DFT results

We ran PBE0-D3(BJ) on r2SCAN+rVV10 geometries on one H2O molecule in low-density amorphous SiO$_2$ (at one cell's bottleneck, in a ring of 7 Si and 7 O atoms, centred 2.38 Å from the nearest atom of the undisturbed glass, closest contact H to O 1.89 Å) (remark: not checked against measurements; the glass is a bond-switching model; one of the path's saddles is unconfirmed, so the barrier may be too low; a lower path may be missing) and found that its bottleneck energy of the easiest permeation path through the glass, relative to the permeant in vacuum is 0.00 eV and its bottleneck energy of the easiest diffusion path through the glass, relative to the most stable site is 0.46 eV.